Simulation summary

DFT (LDA) run on La-Mn-In compound LaMnIn₅ in P4/mmm finished: electronic DOS in a window of about ±0.4 eV centered on the Fermi energy = 0.671 states/eV per atom, spin polarization near the Fermi level = -34.40 %, largest on-site spin moment = 2.699 μB